Computed values

DFT (r2SCAN) run on C dangling bond (backed by three Si) with added OH near the interface of Al2O3 on 4H-SiC(0001), interface 2 (Al2O3 on the carbon face, (000-1), of 4H-SiC), 1.1 Å into the 4H-SiC (remark: one site in one model; the site was built around H, so may be tight; a lower structure may be missing; the passivant also bonds to other atoms; its depth differs with its charge; not checked against measurements) finished: passivation reaction energy (negative if exothermic) exchanging atoms with O2 molecules and H2 molecules (Fermi level at mid-gap of 4H-SiC) = -1.80 eV, ΔEr of passivation by H2O releasing 1/2 H2 (ΔEr < 0 exothermic), EF = midgap of 4H-SiC = 0.68 eV
DFT (r2SCAN) run on a Si dangling bond (backed by one Ge, one O and one Si) with added OH near the interface of SiO2 on Si0.5Ge0.5(001) strained to Si, 0.7 Å into the Si0.5Ge0.5 from interface 2 (remark: one site in one model; the site was built around H, so may be tight; a lower structure may be missing; not checked against measurements) finished: reaction energy for passivation exchanging atoms with gas-phase O2 and H2, Fermi level at mid-gap of Si0.5Ge0.5, exothermic negative = -4.07 eV, H2O-based passivation reaction energy with 1/2 H2 by-product (negative if exothermic), Fermi energy at mid-gap of Si0.5Ge0.5 = -1.59 eV